r2SCAN meta-GGA run on ZrNb3Al2C2 in P3m1, at 3 GPa finished: change in volume = -1.694 %
DFT (PBEsol) run on ZrNbSr2O6 in P4/mmm, at 5 GPa finished: change in volume = -2.668 %
DFT (PBE) run on In2AlN3 in P-3m1, at 4 GPa finished: change in volume = -2.049 %
rev-vdW-DF2 run on Ge3Sn2C3 in P3m1, at 2 GPa finished: change in volume = -2.848 %